Simulation summary

Calculations on half-Heusler NbIrGe with RPA@r2SCAN yield a formation energy per atom of -0.63 eV atom⁻¹.

Calculations on In$_3$PAs$_2$ [Pm, #6] (Pm site ordering, fraction of unlike pairs = 44%) with hybrid DFT (HSE06) yield a formation energy per atom of -0.35 eV atom⁻¹.

Calculations on AlGeS$_3$ [P$\bar{3}$1m, #162] with rev-vdW-DF2 yield a formation energy per atom of -0.77 eV atom⁻¹.

With TM, we obtain for ZnSiS [P3m1, #156] (remark: doubtful: it includes the strain energy of another functional's geometry) a formation energy per atom of 0.00 eV atom⁻¹.

Calculations on Bi2Sb2Se3Te3 [Imm2] with OFR2 (remark: doubtful: it includes the strain energy of another functional's geometry) yield a formation energy per atom of -0.03 eV atom⁻¹.

Calculations on BeHgZnS$_3$ [Imm2, #44] with rSCAN (remark: doubtful: it includes the strain energy of another functional's geometry) yield a formation energy per atom of -0.75 eV atom⁻¹.

With optPBE-vdW, we obtain for InGa$_2$Al$_2$P$_5$ [C222$_1$, #20] (remark: doubtful: it includes the strain energy of another functional's geometry) a formation energy per atom of -0.49 eV atom⁻¹.

With optB88-vdW, we obtain for TaPt$_6$Sn [P4/mmm, #123] a formation energy per atom of -0.51 eV atom⁻¹.

With DFT-LDA, we obtain for Ag2PdSn [P3m1] a formation energy per atom of -0.01 eV atom⁻¹.

In the lab, Ag0.5Au0.5 (alloy, Fm-3m) shows a formation enthalpy of -0.95 kcal/mol (solid solution). Calculations on AuAg [P2$_1$/m, #11] with PET-MAD-S 1.6 (machine-learned potential) yield a formation energy per atom of -0.04 eV atom⁻¹.

With hybrid DFT (HSE06), we obtain for CaMgPH [R$\bar{3}$m, #166] (remark: doubtful: it includes the strain energy of another functional's geometry) a formation energy per atom of -0.87 eV atom⁻¹.

With rSCAN, we obtain for Lu$_2$SbBi [R$\bar{3}$m, #166] (remark: doubtful: it includes the strain energy of another functional's geometry) a formation energy per atom of -1.05 eV atom⁻¹.

Calculations on HfTe [P$\bar{6}$m2, #187] with hybrid DFT (HSE06) yield a formation energy per atom of -0.83 eV atom⁻¹.

With hybrid DFT (HSE06), we obtain for Ta2Ru5 [R-3m] a formation energy per atom of 0.15 eV atom⁻¹.

With TM, we obtain for Cr$_2$FeN [P6$_3$/mmc, #194] a formation energy per atom of -0.06 eV atom⁻¹.

Calculations on CaLa3Au2Si2 [P1] with BEEF-vdW (remark: doubtful: it includes the strain energy of another functional's geometry) yield a formation energy per atom of -0.68 eV atom⁻¹.

Calculations on HfCo$_2$P$_2$ [P$\bar{3}$m1, #164] with DFT (r2SCAN) yield a formation energy per atom of -0.89 eV atom⁻¹.

With DFT (PBEsol), we obtain for Cd4SnSiO8 [P2/m] a formation energy per atom of -1.56 eV atom⁻¹.

Calculations on SrLaInO$_4$ [I4mm, #107] with DFT (PBEsol) yield a formation energy per atom of -2.55 eV atom⁻¹.

Calculations on HfSn$_3$S$_6$Te$_2$ [P3m1, #156] with r2SCAN+D3(BJ) yield a formation energy per atom of -0.70 eV atom⁻¹.

Calculations on TaNi$_6$As [P4/mmm, #123] with r2SCAN-L (remark: doubtful: it includes the strain energy of another functional's geometry) yield a formation energy per atom of -0.20 eV atom⁻¹.

Calculations on La2PtAuGa4Al8 [I4/mmm] with AM05 (remark: doubtful: it includes the strain energy of another functional's geometry) yield a formation energy per atom of -0.59 eV atom⁻¹.

Calculations on Nb$_2$Mo$_3$ [R$\bar{3}$m, #166] with DFT (r2SCAN) yield a formation energy per atom of -0.12 eV atom⁻¹.

With DFT (r2SCAN), we obtain for Ca$_3$Y$_2$MoO$_9$ [P$\bar{3}$m1, #164] a formation energy per atom of -3.03 eV atom⁻¹.

With vdW-DF3-opt2, we obtain for CdZn$_5$S$_5$Se [P3m1, #156] a formation energy per atom of -0.80 eV atom⁻¹.

Calculations on WZnSi$_2$ [I$\bar{4}$m2, #119] with hybrid DFT (HSE06) (remark: doubtful: it includes the strain energy of another functional's geometry) yield a formation energy per atom of 0.35 eV atom⁻¹.

Calculations on PdCu4Ga [F-43m] with MACE-MPA-0 (machine-learned potential) yield a formation energy per atom of -0.06 eV atom⁻¹.

With WC, we obtain for ZnAl$_2$GeO$_6$ [P4/mmm, #123] (remark: doubtful: it includes the strain energy of another functional's geometry) a formation energy per atom of -0.97 eV atom⁻¹.

With rev-vdW-DF2, we obtain for MgAl$_2$SnO$_6$ [P$\bar{3}$m1, #164] a formation energy per atom of -2.61 eV atom⁻¹.

With SevenNet-l3i5 (machine-learned potential), we obtain for Cs$_3$TlF$_4$ [R3m, #160] a formation energy per atom of -2.47 eV atom⁻¹.

With DFT-LDA, we obtain for MgAg$_3$ [Pmmn, #59] (remark: doubtful: it includes the strain energy of another functional's geometry) a formation energy per atom of -0.17 eV atom⁻¹.

With hybrid DFT (HSE06), we obtain for MnCo$_2$Al$_3$ [P4/mmm, #123] (remark: doubtful: the cell isn't fully relaxed) a formation energy per atom of -0.36 eV atom⁻¹.